Simulation summary

zircon-type lanthanum vanadate, Ta atom occupying a La lattice site (Ta(La)), 1/6 substitution / r²SCAN0 / calculated E_LUMO − E_HOMO: 3.530 eV / total magnetic moment per cell: 2 μ_B / maximum local spin moment: 0.753 μ_B